First-principles data

Compound  System  Functional  Hirshfeld spin population on the pyridine ligand
gaseous GeF4(py)⁻  doublet, anion of: tetrafluoro(pyridine)germanium  ωB97X-D3(BJ)  0.97
gaseous TaF5(py)⁺  doublet, cation of: pentafluoro(pyridine)tantalum  ωB97X-D3(BJ)  1